In2PAs [P-4m2], +2.4% shear strain between [110] and [001]
functional: PET-OMAD-S (machine-learned potential)
ΔE vs. the undeformed cell: 1.865 meV per atom
τ_shear: 0.912 GPa

indium gallium aluminum arsenide InGa4AlAs6 [P3m1], -1.5% uniaxial strain along [0001]
functional: DFT-PBEsol
ΔE vs. the undeformed cell: 2.316 meV per atom
longitudinal stress in uniaxial tension (+) or compression (−): -2.055 GPa

Cs2YAsSe [P-6m2], +1.6% uniaxial strain along [11-20]
functional: DFT-PBE
ΔE vs. the undeformed cell: 0.096 meV per atom
longitudinal stress in uniaxial tension (+) or compression (−): 0.069 GPa

Ge3Si3N8 [C2], +3% biaxial strain in the (001) plane, other dimensions held
functional: MACE-MPA-0 (machine-learned potential)
ΔE vs. the undeformed cell: 28.67 meV per atom
mean in-plane normal stress in the tension-positive convention: 13.22 GPa